DFT results

1. individual Nb atom on the (100) surface of Ir: transition-state theory on RPBE with r2SCAN+rVV10's prefactor (remark: the same calculation in r2SCAN+rVV10 missed its lab check on barriers; the prefactor is assumed, and may be tenfold off) rate constant kex(25 °C) per path for exchange with a surface atom 1.7e-07 s⁻¹, rate constant kex(100 °C) per path for exchange with a surface atom 0.0012 s⁻¹, rate constant kex(250 °C) per path for exchange with a surface atom 31 s⁻¹, rate constant kex(400 °C) per path for exchange with a surface atom 8400 s⁻¹
2. a single Co adatom on Al(111) with Mn in a quarter of its top layer: transition-state theory on RPBE (remark: not checked against measurements; a lower route may have been missed; a lower site may have been missed; the adatom is metastable, as it's lower once it enters or rearranges the surface; the adatom is partly embedded, or the surface buckles under it; functionals disagree on its spin; the added element's arrangement is assumed; the prefactor is assumed, and may be tenfold off; only a scale, as the barrier is under 3 kT) rate constant kex(400 °C) per path for exchange with a surface atom 8.3e+11 s⁻¹
3. individual Mn atom on the (211) surface of W: transition-state theory on PBEsol (remark: the same calculation in r2SCAN+rVV10 missed its lab check on barriers; the search for paths was incomplete; a saddle lies slightly off the traced path; the prefactor is assumed, and may be tenfold off) rate constant kex(25 °C) per path for exchange with a surface atom 1.5e-20 s⁻¹, rate constant kex(100 °C) per path for exchange with a surface atom 4.9e-14 s⁻¹, rate constant kex(250 °C) per path for exchange with a surface atom 1.3e-06 s⁻¹, rate constant kex(400 °C) per path for exchange with a surface atom 0.016 s⁻¹
4. a single Ti adatom on Rh(110): transition-state theory on RPBE with PBEsol's prefactor (remark: the same calculation in r2SCAN+rVV10 missed its lab check on barriers; the adatom is metastable, as it's lower once it enters or rearranges the surface; the prefactor is assumed, and may be tenfold off) rate constant kex(25 °C) per path for exchange with a surface atom 2e+08 s⁻¹, rate constant kex(100 °C) per path for exchange with a surface atom 1.2e+09 s⁻¹, rate constant kex(250 °C) per path for exchange with a surface atom 9.4e+09 s⁻¹, rate constant kex(400 °C) per path for exchange with a surface atom 2.9e+10 s⁻¹